First-principles data

| compound | space group | case | method | remark | result |
|---|---|---|---|---|---|
| Nb$_3$SBr$_3$Cl$_4$ | P3m1 | - | r2SCAN+rVV10 | - | interlayer spacing in the crystal 6.21 Å; shortest interlayer contact distance d$_{min}$ 3.46 Å |
| ScSbSe3 | P21/m | Zr on Sc's site | HSE | further charges may be stable | E(+/-) - E$_{VBM}$ 0.94 eV; E$_{CBM}$ - E(+/-) 0.20 eV; E(-/2-) - E$_{VBM}$ 0.96 eV; E$_{CBM}$ - E(-/2-) 0.17 eV |
| LuBi$_3$O$_6$ | R-3 | H$_\text{i}$ | DD-RSH-CAM | - | E(+/-) - E$_{VBM}$ 3.30 eV; E$_{CBM}$ - E(+/-) 0.80 eV |
| Hg$_3$Se$_2$Cl$_2$ | I2$_1$3 | v$_\text{Cl}$ | r2SCAN+rVV10 with HSE06 band edges | - | E(+/-) - E$_{VBM}$ 2.16 eV; E$_{CBM}$ - E(+/-) 0.73 eV |